{"formula": "Pca2_1 ZrO2 (001) slab in vacuum (2 cation layers)", "case": "1 by 2 cell, polar axis c, positive face gains and negative face loses 1 O²⁻ per 53 Å² cell, face names follow the film's polarization when cut", "xc": "HSE06 on r2SCAN+rVV10 geometries", "remark": "not checked against measurements", "energy of the crystal that it was cut from relative to the bulk monoclinic (P21/c) phase [meV per cation]": 62.7}
{"formula": "Pca2_1 HfO2 (011) slab in vacuum (8 cation layers)", "case": "polar axis: c, cell: 1x2 (74 Å²), positive face: F⁻ added, negative face: F replaces O, 1 of each per cell", "xc": "LDA on r2SCAN+rVV10 geometries", "remark": "not checked against measurements", "energy of the crystal that it was cut from relative to the bulk monoclinic (P21/c) phase [meV per cation]": 48.6, "vacuum level at the polarization's positive face minus that at its negative face [eV]": -0.37}
{"formula": "unsupported (210) nanosheet comprising 3 cationic layers of antipolar Pbca-Hf0.5Zr0.5O2", "case": "orientation given in the axes of a 10.0 × 5.2 × 5.1 Å cell, Hf planes alternating with Zr planes, both faces clean", "xc": "one-shot HSE06 on r2SCAN+rVV10 orbitals and geometries", "remark": "not checked against measurements", "energy of the crystal that it was cut from relative to the bulk monoclinic (P21/c) phase [meV per cation]": 55.1}